Calculated properties

formula & symmetry & system & method & remark & net magnetic moment [μB per atom] & expt. \\
\hline
Ni2MnSb & Pm-3m & -3.6% biaxial strain in the (001) plane & PBEsol & - & 1.05 & unstrained Ni2MnSb (L2_1, Fm-3m): saturation moment per atom = 0.88 μB \\
Y2MnNi4As3 & P-4m2 & - & r2SCAN & - & 0.41 & - \\
EuFCl & P4/nmm & - & PBEsol+D3(BJ) & - & 2.33 & - \\
UPt2 & Cmcm & - & r2SCAN & - & 0.64 & - \\
MgCd2Ni2O5 & Cm & - & LDA & - & 0.15 & - \\
Mg2MoInO6 & R3 & - & SCAN & - & 0.10 & - \\
Lu2Co2O3Se2 & I4/mmm & - & r2SCAN & not the ground state & 0.67 & - \\
Co3Ni5 & I-4m2 & on the lattice of Rh3Ni5 & HSE06 & - & 1.25 & - \\
SrMnWO6 & P312 & - & PBEsol & - & 0.33 & - \\
CeMn3B2 & P6/mmm & - & r2SCAN & doubtful & 1.00 & - \\
GdVO3 & Pm-3m & on the lattice of PrVO3 & PBEsol & doubtful & 1.27 & - \\
CrTa4NbC6 & P2/m & - & HSE06 & - & 0.21 & - \\
VFe3 & I4/mmm & - & N12 & doubtful & 1.29 & - \\
Sr2NiSeO6 & I4/m & on the lattice of Sr2NiTeO6 & r2SCAN & - & 0.20 & - \\
MnIrO4 & P2_1 & - & BEEF-vdW & doubtful & 0.35 & - \\
Ir2Co4PtGeSi4 & I4mm & - & MS1 & - & 0.28 & - \\